4H-carborundum, nearest-neighbor Cl_C–H_i pair, 4H polytype, charge +1, spin 1/2, on the quasi-cubic site of C, about C1 symmetry, nucleus: Si with 4 C at 1.88 to 1.89 Å, 4.88 Å from the atom with the most spin by DD-PBE0 on HSE06 geometries → Voronoi atomic spin population ρ 0.009 electrons
Al(C2H5)F2* → AlF2* + C2H5* on Al/Ir-terminated IrAl(110) by harmonic transition-state theory on optB88-vdW//rev-vdW-DF2 (remark: the same calculation in rev-vdW-DF2 missed its lab check on barriers; the saddle has no imaginary mode on a rigid slab; an earlier saddle may be higher) → log₁₀ of the forward rate constant kf (s⁻¹) at 200 °C 8.8, log₁₀ of the forward rate constant kf (s⁻¹) at 300 °C 9.4, log₁₀ of the forward rate constant kf (s⁻¹) at 400 °C 9.8, log10(k_rev/s⁻¹) at 300 °C, per site at unit coverages 8.5, log10 of the fraction of gas-phase collisions with the surface that lead to reaction at 300 °C 0.0
CHCCCH/IrSi(011), Si-terminated, axes b < a < c by detailed balance with unit sticking on r²SCAN+rVV10//rev-vdW-DF2 (remark: the same calculation in rev-vdW-DF2 missed its lab check on binding energies) → lg(k_des/s⁻¹) at T = 200 °C -18.2, lg(k_des/s⁻¹) at T = 300 °C -11.8, lg(k_des/s⁻¹) at T = 400 °C -7.3
c-elemental silicon, nearest-neighbor B_Si–Co_i pair, in its lowest form at each charge by DD-r²SCAN → algebraically smallest eigenvalue of Pij, the elastic dipole tensor, in the 0 charge state (positive if the crystal expands) -10.5 eV, intermediate eigenvalue of the elastic dipole tensor in charge state 0 (positive for lattice expansion) -7.2 eV, largest principal value of the elastic dipole tensor in charge state 0 (positive for lattice expansion) -7.2 eV
the reaction SiBrCl* → SiCl* + Br* on Si-terminated tetragonal MoSi2(112) by harmonic transition-state theory on RPBE//rev-vdW-DF2 (remark: the surface itself rearranges) → log10(k_rev/s⁻¹) at 300 °C, per site at unit coverages 7.0
N dangling bond (backed by two Si) near the interface of SiO2 on Si3N4 (model 2), 5.1 Å into the amorphous Si3N4 from interface 1 by HISS (remark: one site in one model; the glass itself may hold the carrier; the same calculation in HSE06 missed its lab check) → (+1/0) charge transition level above the a-Si3N4 VBM 0.63 eV
gaseous YI, name: yttrium monoiodide by B2GP-PLYP-D3(BJ)//ωB97X-D3(BJ) (remark: not checked against measurements; spin-contaminated; probably a little low, as the bonds to iodine come out too short) → vertical electron affinity EA_v 0.50 eV, anion vertical electron detachment energy (VEDE) 0.71 eV
amorphous HfO2 with 6.7 OH per 100 Å² of surface, reaction O-H* + Hf(MeCp)2Me2 → O-Hf(MeCp)2Me* + CH4 (Hf(MeCp)2Me2 = dimethylbis(methylcyclopentadienyl)hafnium) at a full inhibitor layer of acetic acid (bound by AcOH + OH* → C2H3O2* + H2O; 6.7 per nm²), less one molecule per cell,, 1.19 nm² cell, gas at 10 Pa by transition-state theory on rev-vdW-DF2//r²SCAN+rVV10 (remark: not checked against measurements; a surface atom is drawn up, over an unknown barrier; an unconfirmed saddle; one patch of a glass that a learned potential made; with estimated vibrations) → Ea(from adsorbed state, 250 °C) in the Arrhenius rate law 1.38 eV, log10 k_fwd (k_fwd in s⁻¹, adsorbed reactant) at 250 °C -0.9, log10(k_−1/s⁻¹) for the reverse step at 250 °C -10.9, log10 γ (γ = reaction probability per collision) at 250 °C -13.7
reaction GaHCl2(g) + e⁻ → GaHCl⁺(g) + Cl(g) + 2e⁻ by PBE0-D3(BJ)//ωB97X-D3(BJ) (remark: not checked against measurements) → reaction threshold energy from thermochemistry at 0 K 11.85 eV
MoCl4 on the (110) surface of molybdenum precovered with 14.3 zinc atoms per nm², 1.12 nm² cell by RPBE//rev-vdW-DF2 (remark: the same calculation in rev-vdW-DF2 missed its lab check on clean surfaces) → adsorption energy, with more negative values meaning stronger binding -0.58 eV
otherwise H-covered Ge(110), band of the bend of GeH bonded to three Ge (2 modes per cell) at the reacting site before the step GeH4(g) → GeH3* + H* (at two bonded surface atoms (bare Ge and bare Ge)), 1.4 nm² cell by GGA-PBEsol (remark: not checked against measurements) → surface-normal component of the infrared intensity per cell 1.2 km/mol
solid Cu(C9H27Si4)(C5H8N2) (C9H27Si4 has SMILES C[Si](C)(C)[Si-]([Si](C)(C)C)[Si](C)(C)C, C5H8N2 has SMILES Cn1[c-][n+](C)cc1), molecular crystal, space group C2/c, 4 formula units per primitive cell by rev-vdW-DF2 (remark: this method missed its lab check on differences between like compounds; this functional's sublimation energies depend on the pseudopotentials) → electronic energy change on sublimation (no vibrational terms) 142.9 kJ/mol, ΔH_sub(298 K) estimated as ΔE_static − 2RT 137.9 kJ/mol, negative of the intermolecular contribution to the lattice energy (−U_inter) 152.6 kJ/mol, ΔE_relax (isolated molecule, crystal geometry → optimized geometry) -9.7 kJ/mol
(11-20) slab in vacuum with 10 cation layers cleaved from bulk wurtzite GaN (space group P6_3mc), at -2% biaxial strain, bare by r²SCAN+rVV10 (remark: not checked against measurements; the k-mesh can miss a band edge) → Eea relative to the bulk conduction-band edge (mean of both sides) 3.55 eV
Si–C bond cleavage in the SiC or SiCO cluster model Si(OH)3-CH2SiH3 by H3PO4 in aqueous solution, 3 further explicit waters, etchant at 1 mol/L, dissociative path by ωB97M-V/SMD//B3LYP-D4 (remark: this method missed its lab check) → electronic energy of the third intermediate relative to the separated reactants (with the bond broken and nothing in its place) 64.2 kJ/mol, electronic energy of the fourth transition state relative to the separated reactants (Si-O forms) 66.9 kJ/mol, electronic energy of the post-reaction complex with respect to the separated reactants -123.1 kJ/mol
*HCOOH → *HCOO + *H on CO*-precovered Rh(111), 6.0 CO* nm⁻², 1.01 nm² cell by optB88-vdW//rev-vdW-DF2 (remark: the same calculation in rev-vdW-DF2 missed its lab check on clean surfaces' barriers; the clean surface's value is doubtful) → change in apparent activation energy relative to the clean surface, both measured from the gas phase -0.09 eV
amorphous In-Ga-Zn-O (In:Ga:Zn = 1:2:1), O atom (of a hydroxyl; neighbours Ga at 1.87 Å (which has 4 O), Zn at 1.98 Å (4 O); H at 0.987 Å; 0.99 Å from the defect) at interstitial H (charge +1; as a hydroxyl; nearest metals Zn at 2.4 Å, Ga at 2.4 Å, In at 2.4 Å, Ga at 2.8 Å and In at 2.8 Å), 1 eV broadening, energy scale calibrated to ZnO's measured peak by r²SCAN with half a core hole (remark: not checked against measurements; a learned potential made the glass) → O K-edge XANES peak cross-section (only peak) 1.44 Mb